Calculated properties

BiO2 [C2/c]
functional: r²SCAN
density: 9.31 g/cm³
energy above competing phases: 1 meV/atom
cohesive energy: 3.72 eV/atom

B1 Be1 Co1 [P2₁/m]
functional: r²SCAN
net moment: 0.00 μB per atom

NaCl-type SnSe
functional: r²SCAN+rVV10
energy of formation: -0.44 eV per atom
measured: SnSe (Pnma): formation enthalpy -88.7 kJ/mol

Ba1 O6 Ru2 [P3̄1m], (112̄2) surface
functional: r²SCAN
surface energy: 0.76 J/m²

Ba1 Hf1 Ni2 O6 [Immm]
functional: r²SCAN+U
density: 6.81 g/cm³

Ge1 Hf1 Mn3 Nb1 [P6₃mc], (101̄0) surface
functional: r²SCAN
surface energy: 2.02 J/m²

Ca2Mg2OF6 [Fd-3m]
functional: r²SCAN
density: 3.18 g/cm³
energy above competing phases: 65 meV/atom
cohesive energy: 5.26 eV/atom

Ir2 Te6 W1 [Cm]
functional: r²SCAN+rVV10
volume: 25.3 Å³ per atom